bare C54-TiSi2(001) versus amorphous SiO2 with 4.1 OH per nm², initial uptake of MoCl5 after the inhibitor butylphosphonic acid (100 Pa; a full layer wherever it stays), precursor at 10 Pa by transition-state theory on r2SCAN+rVV10 (no better than guessing on published processes) (remark: this method missed its lab check on sticking probabilities; first steps on ideal surfaces, not a film's selectivity; one patch of a glass that a learned potential made; the slab has a lower form; this approach missed its lab check on selectivity; uptake on SiO2 is rough) => decades of uptake selectivity, TiSi₂(001) over SiO₂, at 250 °C 4.6